First-principles data

[r2SCAN-D4//ωB97X-D3(BJ)] electron-attachment-induced cleavage of vapor-phase SeOCl into neutral SeO and the atomic chlorine anion (remark: not checked against measurements): thermochemical onset at 0 K = -1.17 eV
[CCSD(T)//ωB97X-D3(BJ)] the gas-phase dissociative electron attachment e⁻ + GaMe(OMe)2 → Ga(OMe)2⁻ + CH3 (remark: not checked against measurements): thermochemical onset at 0 K = 1.08 eV
[CCSD(T)//ωB97X-D3(BJ)] electron-induced ion-pair dissociation of gaseous PtCl(CO) into CO⁺ and PtCl⁻ (remark: not checked against measurements): thermochemical onset at 0 K = 14.17 eV
[r2SCAN-D4//ωB97X-D3(BJ)] the gas-phase dissociative electron attachment e⁻ + IrCp(CO)(OH2) → Ir(CO)(OH2)⁻ + Cp (remark: not checked against measurements): thermochemical onset at 0 K = 1.74 eV
[ωB97M-V//ωB97X-D3(BJ)] the gas-phase dissociative ionization e⁻ + BOCl → BO + Cl⁺ + 2 e⁻ (remark: not checked against measurements): thermochemical onset at 0 K = 18.25 eV
[PBE0-D3(BJ)//ωB97X-D3(BJ)] CF⁺ formation from gas-phase CFBr (e⁻ + CFBr → CF⁺ + Br + 2e⁻): thermochemical onset at 0 K = 12.15 eV
[B2GP-PLYP-D3(BJ)//ωB97X-D3(BJ)] CBr2I⁺ formation from gas-phase CFBr2I (e⁻ + CFBr2I → CBr2I⁺ + F + 2e⁻) (remark: this method's mean absolute error is over its lab check's limit): thermochemical onset at 0 K = 11.85 eV
[ωB97M-V//ωB97X-D3(BJ)] the gas-phase ion-pair formation e⁻ + SnMe2I2 → SnMe2I⁺ + I⁻ + e⁻ (remark: not checked against measurements): thermochemical onset at 0 K = 6.63 eV